Simulation summary

| Compound | System | Method | Result |
|---|---|---|---|
| gaseous PbO | name: lead monoxide | ωB97X-D3(BJ) | lead–oxygen distance 1.893 Å |
| gaseous Pb(OMe)4 | - | PBE0-D3(BJ) | interatomic distance between the central lead atom and the oxygen atom of the ligand 2.058 Å; IAO net atomic charge on the central lead atom 1.66 e; Bader charge of the central Pb atom 2.05 e |
| gaseous PbOF2 | name: difluorooxolead | ωB97X-D3(BJ) | lead–oxygen distance 1.892 Å; distance from central Pb to ligand F 1.991 Å; angle F-Pb-F 93 degrees; F-Pb-O bond angle (min.) 133 degrees; widest angle at lead between Pb–F and Pb–O bonds 134 degrees |
| gaseous PbOCl⁻ | singlet, anion of: chlorooxolead | ωB97X-D3(BJ) | lead–oxygen distance 1.938 Å; lead–chlorine distance 2.663 Å; θ_Cl-Pb-O 106 degrees |
| gaseous PbO2 | name: lead dioxide | ωB97X-D3(BJ) | distance from central Pb to ligand O 1.861 Å; angle O-Pb-O 180 degrees |
| gaseous Pb(OH)4 | - | PBE0-D3(BJ) | interatomic distance between the central lead atom and the oxygen atom of the ligand 2.046 Å; IAO net atomic charge on the central lead atom 1.72 e; Bader charge of the central Pb atom 2.09 e |